According to r2SCAN+rVV10, a surface Ni atom (bonded to 4 Si, and to 2 C of the adsorbate; 0.2 Å above the adsorbate-free surface's top heavy atom) beside adsorbed MgCp2 (with a ligand detached from its metal) on bare (010) surface of NiSi (space group Pnma, b < a and b < c) (surface concentration Γ = 0.89 nm⁻²) (remark: the thin slab distorts; the surface is metastable, as it has a lower form; partly dissociated, with a bond stretched by over 18%; at best metastable, as a reacted form is lower) has a shortest bond length Ni-Si of 2.24 Å, a longest bond length Ni-Si of 2.34 Å, a shortest bond length Ni-C (to the adsorbate) of 2.20 Å and a longest bond length Ni-C (to the adsorbate) of 2.34 Å.